Computed values

Re$_5$WSc$_3$(11$\bar{2}$0) (space group P6$_3$/mcm)
functional: r2SCAN
specific surface energy: 2.68 J m-2

PtLa$_2$Ge(20$\bar{1}$) (space group P2$_1$/m)
functional: r2SCAN
specific surface energy: 0.90 J m-2

MgAs (space group Pbca), (010) surface
functional: r2SCAN
specific surface energy: 0.71 J m-2

BiBeB3O7 (space group Pc), (100) surface
functional: r2SCAN
specific surface energy: 1.14 J m-2

Pt$_6$Pd$_2$NaSi$_6$(001) (space group Cmm2)
functional: r2SCAN
specific surface energy: 1.12 J m-2

Ga$_2$BeO$_4$(121) (space group Pnma)
functional: r2SCAN+rVV10
specific surface energy: 1.78 J m-2

Pd4Si (space group Cmmm), (010) surface
functional: r2SCAN
specific surface energy: 1.37 J m-2

OsRu$_3$GeSi$_3$(001) (space group P2$_1$)
functional: r2SCAN
remark: may be polar
specific surface energy: 2.14 J m-2

Ce$_2$SrO$_4$(001) (space group Cmcm)
functional: r2SCAN
specific surface energy: 0.89 J m-2

Mo$_5$TaN$_9$(012) (space group Cm)
functional: r2SCAN
specific surface energy: 2.01 J m-2

beta-thallium indium sulfide(001)
functional: r2SCAN+rVV10
specific surface energy: 0.27 J m-2

BiZnTi$_2$(001) (space group P4/mmm)
functional: r2SCAN
specific surface energy: 0.35 J m-2